First-principles data

rev-vdW-DF2 predicts that H2 adsorbed on Rh(111) precovered with 2.5 (MeCp) per nm² (1.57 nm² cell) (remark: an adsorbed state may be short-lived; only a state on top of the layer, and a chemisorbed one may have been missed; it may split as it lands) has a d_H–H of the adsorbed species of 0.75 Å.